HSE06 ΔSCF on r²SCAN geometries gives the point defect C_i in low quartz (SiO2) (charge 0, atom: O with 1 C at 1.24 Å, part of the defect) (remark: such values missed their lab check) an E_B(O 1s) − E_B(O 1s, perfect crystal) of -0.34 eV.
LAK on r²SCAN geometries predicts that a Ga atom (bonded to 4 O; 2.58 Å from the defect) at an O vacancy holding two H (charge +2; as one H on metal and a hydroxyl; the missing O was bonded to 1 Ga and 3 Zn; nearest metals Zn at 1.8 Å, Zn at 1.9 Å, Zn at 2.7 Å, Ga at 3.1 Å and In at 3.4 Å) in a-InGaZnO4 (remark: such values missed their lab check; a learned potential made the glass) has a nuclear quadrupole coupling constant C_Q of ⁷¹Ga of 22.8 MHz.
transition-state theory on optB88-vdW//r²SCAN+rVV10 predicts that (benzene)(1,3-cyclohexadiene)ruthenium adsorbed on amorphous HfO2 with 6.7 OH per nm² (1.19 nm² cell, gas at 10 Pa) (remark: not checked against measurements; one patch of a glass that a learned potential made) has a base-10 logarithm of the equilibrium fractional coverage of the intact adsorbate at 250 °C, without reactions of -1.7.
r2SCAN gives interstitial N in Ru [P63/mmc] (under 1 bar each of NH3 and H2, if no compound forms) (remark: this method missed its lab check on heats of solution) a log₁₀ solubility of N (N/host atomic ratio) at 100 °C of -32.4, a log₁₀ solubility of N (N/host atomic ratio) at 400 °C of -17.4 and a log₁₀ solubility of N (N/host atomic ratio) at 800 °C of -10.2.